Computed values

Ce1 K1 O12 P4 in P2₁; r²SCAN+U; opposite-spin valence band edge below the VBM: 2.77 eV; spin splitting between the conduction band edges: 0.85 eV